Q: What does DFT (PBE) give for GaAl2N3 (P6_3mc)?
A: The hole effective mass (harmonic mean over directions) is 0.774 m_0.

Experiment gives ScN (Fm-3m) a band gap of 0.9 eV.
Q: What does PBE0 give for ScN (scandium mononitride) (P6_3/mmc)?
A: The calculated VBM–CBM gap is 1.75 eV.